{"compound": "Ca₂Rh₄ZnGa₃", "space_group": "P-4m2", "system": "(101) face, terminated by a half layer of Ca, with RhGa beneath and, on the other side, terminated by a half layer of Ca, with RhZn beneath", "method": "r2SCAN", "average surface energy of the two slab faces [J/m²]": 1.38, "isotropic part of the mean tensile surface stress [N/m]": 1.0}